Simulation summary

the reaction [Fe(NH3)3(H2O)3]²⁺ ⇌ [Fe(NH3)3(OH)(H2O)2]⁺ + H⁺ in aqueous solution was studied in r²SCAN-D4/SMD//B3LYP-D4 with 12 explicit outer waters (remark: the same calculation in ωB97M-V/SMD missed its lab check; the method's mean absolute error on like measurements is 2.6 log units), where its −log Ka at 25 °C equals 5.8. Al on Zr's site in HfZrO4 [Pc] (polar orthorhombic phase, Hf and Zr in alternate (001) planes, charge 0, spin 1/2, about C1 symmetry, nucleus: Zr with 7 O at 2.00 to 2.47 Å, 2.47 Å from the atom with the most spin) was studied in r²SCAN on HSE06 geometries (remark: a lower, rearranged state exists; the isotropic part is numerically unsure by about 3 MHz; the isotropic part lacks core polarization; in a test radical the isotropic part was over 25% off the all-electron value), where its ⁹¹Zr Fermi contact term A_iso equals 5.55 MHz. Within ωB97M-V//r²SCAN+rVV10, the reaction AlMe2(OiPr) → AlMe(OiPr)* + Me* (AlMe2(OiPr) = isopropoxodimethylaluminium) on a-HfO2 (6.7 OH/nm²) (surface cell area 1.19 nm²) (remark: r2SCAN+rVV10 missed its lab check on barriers; one patch of a glass that a learned potential made) is found to have a transition-state energy relative to the separated reactants of -2.04 eV. the surface reaction NH3_ads → NH2_ads + H_ads on single-crystal W(110) was studied in rev-vdW-DF2, where its d(N–H) at the transition state for the bond being cleaved equals 1.33 Å, its imaginary frequency of the transition state (magnitude, rigid slab) equals 1282 1/cm, its q_Bader(ads) at the TS equals -0.28 e and its ZPVE correction to the forward barrier height equals -0.18 eV.